Simulation summary

| Compound | Symmetry | Case | Method | γ_surf [J/m²] |
|---|---|---|---|---|
| CdNa2Te2 | Ibam | (121) face | r²SCAN+rVV10 | 0.38 |
| W2O3 (tungsten(III) oxide) | R-3c | (10-14) face | r²SCAN | 2.34 |